Task: estimate the HISS result for a substitutional fluorine impurity (F_O) in an amorphous oxide of Ga and Zn in the atomic ratio 2:1 (site-averaged) (remark: a learned potential made the glass; not checked against measurements).
Answer: reaction energy of filling the O vacancy (negative if favourable) (from ½F2, charge 0 when empty and +1 when filled, Fermi level at the conduction band minimum) -3.94 eV and reaction energy of filling the O vacancy (negative if favourable) (from ½F2, charge +2 when empty and +1 when filled, Fermi level at the conduction band minimum) -5.55 eV

Task: estimate the rev-vdW-DF2 result for Si2H6* on TaSi2(10-12) (Si-terminated) with 9.2 Cl per nm² pre-adsorbed (supercell area of 1.53 nm²) (remark: may include a further rebuilding of the surface; the layer is metastable; a rough estimate, and no saddle).
Answer: energy to press the molecule through the layer, relative to the gas 1.28 eV

Task: estimate the HSE06 on r²SCAN geometries result for an O atom (bonded to 2 In and 1 Ga; 2.84 Å from the defect) at interstitial H (charge +1; as a hydroxyl; nearest metals In at 2.3 Å, Ga at 2.4 Å, Ga at 2.7 Å, In at 3.0 Å and In at 3.2 Å) in amorphous In-Ga oxide (In:Ga = 2:1) (remark: such values missed their lab check; a learned potential made the glass).
Answer: quadrupole coupling C_Q of ¹⁷O 5.97 MHz

Task: estimate the LDA on r²SCAN+rVV10 geometries result for the 180° domain wall on (010) in polar orthorhombic (Pca21) Hf0.5Zr0.5O2 (with the tetragonal pattern kept and the polar layers in register, cations ordered in planes that alternate along b) (remark: not checked against measurements; may be far too low, as this method favours a form midway through the step).
Answer: barrier for the whole wall to move one step (with oxygen staying in its cation tetrahedron) 39.5 mJ/m²

Task: estimate the DFT (PBEsol) result for the band of the Ge-H stretch of GeH bonded to three Si (one mode per cell) at the reacting site after the step O-H* + MoO2Cl2 → O-MoO2Cl* + HCl on Si0.5Ge0.5(100) with each dimer bearing OH at its Si end and H at its Ge end, on alternating sides from dimer to dimer along the row (1.2 nm² surface cell) (remark: not checked against measurements; one random arrangement of the alloy; the product may have lower forms; rough, from few k-points).
Answer: infrared intensity (per cell, summed over both in-plane directions) 33 km/mol

Q: What does LAK on r²SCAN geometries give for an In atom (neighbours O at 2.02, 2.07, 2.08 and 2.27 Å; H at 2.44 Å; nearest metal Zn at 2.97 Å; 2.26 Å from the defect) at an O vacancy with one H 2.0 Å away (charge 0; as H on metal; the missing O was bonded to 1 In, 1 Ga and 1 Zn; the metals nearest to the vacant site are Ga at 1.7 Å, In at 2.3 Å, Zn at 2.6 Å, Zn at 2.9 Å and Ga at 3.4 Å) in amorphous multicomponent oxide with In, Ga and Zn cations in a mole ratio of 2:1:1 (remark: not checked against measurements; a learned potential made the glass; the isotropic part lacks core polarization; this form is never the stable one in HSE06)?
A: The isotropic ¹¹⁵In hyperfine coupling is 40.0 MHz, the principal ¹¹⁵In hyperfine value (smallest in size) is 17.0 MHz, the principal ¹¹⁵In hyperfine value (middle in size) is 20.0 MHz and the principal ¹¹⁵In hyperfine value (largest in size) is 83.0 MHz.

Q: What does HSE06 (partly with r²SCAN force constants) + T-matrix and Boltzmann transport give for the Co interstitial (Co_i) in wurtzite AlN (q = +1, S = 2/2, n_def = 1×10²⁰ cm⁻³, without phonon–carrier scattering, orientational average) (remark: the same calculation in r2SCAN missed its lab check on dopants that give free carriers; the defect's scattering is probably a little low; leaves out scattering by the defect's spin or reorientation)?
A: The lattice thermal conductivity at 300 K (with only the defect's force-constant change, as if it had no mass) is 239 W/(m K).

Q: What does rev-vdW-DF2 give for the band of the bend of CH bonded to two C (the 7th highest in wavenumber of 9 such; one mode per cell) at the reacting site after the step N-H* + SiPh(OMe)3 → N-SiPh(OMe)2* + MeOH on β-Si3N4(0001) with 6.0 NH2 and 6.0 NH per nm² (1.5 nm² cell) (remark: not checked against measurements; the product may have lower forms)?
A: The infrared intensity (per cell, field normal to the surface) is 0.4 km/mol.

Task: estimate the ωB97M-V//r²SCAN+rVV10 result for the reaction OH* + tBuOH → OtBu* + H2O (surface group's replacement) on hydroxylated wurtzite ZnO(0001), with 5.6 bridging OH per nm² (1.08 nm² cell) (remark: not checked against measurements; the polar slab has an unscreened field; the product isn't quite the equation's).
Answer: reaction energy (from the separated reactants to the separated products) 0.06 eV, reaction energy (from the separated reactants to the adsorbed products, before desorption) -1.23 eV and desorption energy of the gaseous product 1.29 eV

Q: What does HSE06-D3//r²SCAN+rVV10 give for Si2Cl6 adsorbed on hydroxylated monoclinic HfO2(-111), with 2.3 terminal OH, 2.3 bridging OH and 2.3 H2O per nm² (coverage 0.76 per nm², reacted: split into Si2Cl4 (on O) and 2 × Cl (on Hf), 2 Si-Cl bonds opened) (remark: not checked against measurements; other products may be lower)?
A: The reactive adsorption energy from the gas (negative if exothermic) is -3.01 eV.

Q: What does PBEsol on HSE06 geometries give for the vacancy-Y pair (VO–YZr) in ZrSiO4 [I41/amd] (charge 0, spin 1/2, about Cs symmetry, nucleus: O with 1 Si at 1.63 Å and 2 Zr at 2.13 to 2.32 Å, 3.31 Å from the atom with the most spin, mean of 2 alike) (remark: this charge is never the stable one; the sign means little, as η is near 1)?
A: The quadrupole coupling eQVzz/h of ¹⁷O is -2.65 MHz.

Task: estimate the LAK on r²SCAN geometries result for the metal atom (of those within 4 Å) whose 1s level changes most at interstitial H (charge +1) in amorphous In-Ga-Zn oxide (In:Ga:Zn = 3:1:1) (remark: such values missed their lab check; a learned potential made the glass).
Answer: size of the quadrupole coupling C_Q of ⁷¹Ga (mean over 4 sites where that is Ga) 21.0 MHz, size of the quadrupole coupling C_Q of ⁷¹Ga (lowest of 4 sites where that is Ga) 16.1 MHz, size of the quadrupole coupling C_Q of ⁷¹Ga (highest of 4 sites where that is Ga) 26.6 MHz and scatter (1σ) of the size of the quadrupole coupling C_Q of ⁷¹Ga (over 4 sites where that is Ga) 4.3 MHz

Q: What does r²SCAN ΔSCF on r²SCAN+rVV10 geometries give for an N atom (bonded to H and 2 Si, and to La of the surface) of intact adsorbed SiMe3(NHSiMe3) on bare (0001)-oriented slab of hexagonal La2O3 (surface coverage 0.83 nm⁻²) (remark: not checked against measurements; a little less sure, as it converged slowly)?
A: The core-level N 1s binding-energy shift (relative to N bonded to H and 2 Si in gaseous SiMe3(NHSiMe3)) is -0.38 eV and the final-state (screening) part of the N 1s shift (relative to N bonded to H and 2 Si in gaseous SiMe3(NHSiMe3)) is -1.12 eV.

Q: What does r²SCAN+rVV10 give for a shorted capacitor of polar (Pca21) Hf0.5Zr0.5O2 (001) on Ti-ended TiN(111) and under Ta(110) (8 cation planes thick, ordered alloy, rock-salt TiN and bcc Ta strained to fit the film, abrupt single-domain model, polarization counted from cubic fluorite, polarized toward the top interface) (remark: not checked against measurements)?
A: The out-of-plane electric field in the film (negative if it opposes the polarization) is 4.1 MV/cm.

Task: estimate the r2SCAN meta-GGA result for an Ru atom inserted into amorphous SiBCN containing 8% H (q = +2, ensemble mean over amorphous models, lowest-energy site in each) (remark: the glass is a bond-switching model; the guest binds to a flaw of the glass in some cells).
Answer: Bader charge of Ru 0.41 e

Q: What does DD-r²SCAN give for Ni on Y's site in cubic Y2O3 [Ia-3] (on the Y site with 6 O neighbours at a mean 2.28 Å, net spin 0 μB at charge +1 and 1 μB at charge 0)?
A: The mass-weighted displacement ΔQ between the charge states (+1/0) is 2.51 amu^½ Å and the largest displacement of an atom between the charge states (+1/0) is 0.33 Å.

Task: estimate the RPBE on rescaled r²SCAN geometries result for cleavage through a sheet of Zr on Rh sites in the (111) plane of Rh [Fm-3m] (4.0 Zr per nm² or 1 per 4 primitive cells of the plane, neutral cell, cut between atomic planes 2.19 Å apart) (remark: not checked against measurements; may be of another magnetic state).
Answer: relaxed work of separation (both faces together) 3.66 J/m²

Q: What does LAK with a full core hole on r²SCAN geometries give for an O atom (neighbours Zn at 1.87 Å (which has 3 O), Zn at 1.98 Å (4 O), Zn at 2.04 Å (4 O), Zn at 2.07 Å (5 O); 2.93 Å from the defect) at an O vacancy (charge +2; the missing O was bonded to 2 Ga and 1 Zn; nearest metals Ga at 1.4 Å, Zn at 2.2 Å, Ga at 2.5 Å, Zn at 2.7 Å and Zn at 2.8 Å) in amorphous multicomponent oxide with In, Ga and Zn cations in a mole ratio of 2:1:3 (1 eV line broadening, absolute energy scale set by the measured peak of ZnO) (remark: not checked against measurements; a learned potential made the glass; includes a lasting rearrangement of the glass)?
A: The peak cross-section of the O K-edge absorption (1st of 3 peaks) is 0.95 Mb, the peak cross-section of the O K-edge absorption (2nd of 3 peaks) is 1.06 Mb and the peak cross-section of the O K-edge absorption (3rd of 3 peaks) is 0.48 Mb.

Q: What does r²SCAN on HSE06 geometries give for Cl on O's site next to F on O's site in monoclinic ZrO2 [P21/c] (charge -1, spin 1/2, on the O site with 3 Zr at a mean 2.09 Å and the O site with 3 Zr at a mean 2.09 Å, about C1 symmetry, nucleus: Zr with 7 O at 2.06 to 2.29 Å, 3.26 Å from the atom with the most spin) (remark: hardly checked against measurements for such a metal; this charge is never the stable one; the orbital term is left out, and may be large; the isotropic part lacks core polarization; in a test radical the isotropic part was over 25% off the all-electron value)?
A: The axial ⁹¹Zr hyperfine coupling b (A∥ = a + 2b) is -2.07 MHz.

Q: What does r2SCAN meta-GGA give for a Cd atom occupying a Sc lattice site (CdSc) in ScAl7N8 [Cm] (ordered alloy) (remark: the spin is unsure; this charge state isn't settled)?
A: The local moment on the Cd atom (charge +1, in its PAW sphere) is 0.12 μB.

Q: What does HSE06-D3(BJ)//r²SCAN+rVV10 give for the etch step (*Si)2(*SiH)Si• + HCl(g) → (*Si)2(*SiH)SiCl + H(g) (the dangling bond taking Cl from HCl) on silicon (100) surface in the 2×1 reconstruction with one hydrogen atom at each end of every dimer (cell area 1.18 nm²) (remark: not checked against measurements)?
A: The adsorption energy before reaction (negative if bound) is -0.27 eV, the reaction energy (from the separated reactants to the separated products) is 0.28 eV, the reaction energy (from the separated reactants to the adsorbed products, before desorption) is 0.27 eV and the desorption energy of the gaseous product is 0.00 eV.

Q: What does r²SCAN+rVV10 give for the reaction Si-C + CH3OH → Si-OCH3 + H-C of one molecule with one Si-C bond in a-SiC:H with 42 at.% H (modeled as Si40C44H60) (typical-bond average, N = 3) (remark: this method missed its lab check on reaction energies; the glass is a bond-switching model)?
A: The reaction energy (from the free gas and the empty glass, negative if favourable) is 0.94 eV.

Q: What does r²SCAN ΔSCF on r²SCAN+rVV10 geometries give for an N atom (in H3N2; bonded to H and N, and to Ti of the surface) of the adsorbed product of the step N2H4 → NHNH2* + H* (N2H4 dissociates at a bond to H) on clean TiN(100) surface (surface coverage 0.86 nm⁻²) (remark: not checked against measurements; the program warned about the relaxation's electronic state; the product may have lower forms)?
A: The core-level N 1s binding-energy shift (relative to N bonded to 2 H and N in gaseous N2H4, after adding the adsorbate-free surface's work function) is -5.00 eV, the initial-state part of the N 1s shift (relative to N bonded to 2 H and N in gaseous N2H4, after adding the adsorbate-free surface's work function) is -1.24 eV and the final-state (screening) part of the N 1s shift (relative to N bonded to 2 H and N in gaseous N2H4, after adding the adsorbate-free surface's work function) is -3.76 eV.

Task: estimate the HSE06 at r²SCAN's lattice result for the Hf-C pair (HfAl–CO) in α-Al2O3 [R-3c] (charge 0, C1 symmetry, local vibrational mode: the only one) (remark: its lab check passed, but had no case like this).
Answer: harmonic wavenumber 949 cm-1

Task: estimate the rev-vdW-DF2 result for H2O adsorbed on Mo(110) precovered with 2.3 acac per nm² (1.75 nm² cell, acac: acetylacetonate) (remark: this method missed its lab check on clean surfaces; the layer has a lower arrangement that the search missed; the clean surface's cell may differ in width).
Answer: change in adsorption energy from the clean surface (positive if weaker) -0.13 eV

Q: What does optB86b-vdW on r²SCAN geometries give for a Sc atom occupying a Si lattice site (ScSi) in TiSi2 [Fddd] (chemical-potential range limited by precipitation of the pure elements or by vacancies forming spontaneously, without other compounds as competing phases) (remark: not checked against measurements)?
A: The solution energy (Ti-rich, Sc from bulk Sc) is 0.21 eV and the solution energy (Si-rich, Sc from bulk Sc) is 1.03 eV.

Q: What does r²SCAN+rVV10 give for a shorted capacitor of tetragonal (P42/nmc) ZrO2 (100) between Ta-ended TaN(111) electrodes (8 cation planes thick, clamped to the polar phase's lattice, pseudocubic indices, fourfold axis in the plane along the polar phase's long axis, rock-salt TaN strained to fit the film, abrupt single-domain model, planes counted from an interface, mean of both sides) (remark: not checked against measurements; an electrode reconstructed)?
A: The density of states at the Fermi level in cation plane 1 is 0.225 per eV per cation, the density of states at the Fermi level in cation plane 2 is 0.022 per eV per cation, the density of states at the Fermi level in cation plane 3 is 0.00185 per eV per cation and the density of states at the Fermi level in cation plane 4 is 0.000215 per eV per cation.

Task: estimate the HSE06 hybrid DFT result for a Ca atom occupying a Te lattice site (CaTe) in paratellurite (TeO2) (remark: the host's gap may be too narrow).
Answer: transition level above valence band (0/-2) 1.20 eV and transition level below conduction band (0/-2) 3.00 eV

Q: What does ωB97M-V//r²SCAN+rVV10 with a CCSD(T) cluster correction give for the etch step (*C)2CH2 + H(g) → (*C)CH3 + *C• (H• breaking the C-C back bond; once the site has reacted with 1 H2) on diamond(111), with one H on each top C atom (0.88 nm² cell) (remark: not checked against measurements)?
A: The adsorption energy before reaction (negative if bound) is 0.07 eV.

Task: estimate the r2SCAN meta-GGA result for an O atom (bonded to 1 Ga and 2 Zn at 1.80 to 1.95 Å) (the 3rd highest in coupling of 3 such) in a-GaZnO (Ga:Zn = 1:1) (undefected host, quenched structure no. 6) (remark: such values missed their lab check; a learned potential made the glass).
Answer: quadrupole coupling C_Q of ¹⁷O 4.19 MHz and field-gradient asymmetry η 0.58

Q: What does PBE0-D3(BJ) on r²SCAN+rVV10 geometries give for the reaction Si-N + H2 → Si-H + H-N of one molecule with one Si-N bond in amorphous-phase Hf2Si2O5N2 (at one 1.74 Å bond picked as typical, with the attacked Si bonded to 1 O and 3 N, and the leaving N to 2 Si and 1 Hf at angles of 91° and 138° to the bond) (remark: a learned potential made the glass)?
A: The computed gap of the cell at Γ (before the molecule comes) is 4.85 eV and the computed gap of the cell at Γ (with the molecule beside it, before it reacts) is 4.90 eV.

Q: What does r²SCAN-D4//ωB97X-D3(BJ) give for the gas-phase dissociation PdCl2(cod) → PdCl(cod) + Cl (cod: 1,5-cyclooctadiene) (remark: not checked against measurements)?
A: The bond dissociation energy at 0 K is 3.12 eV.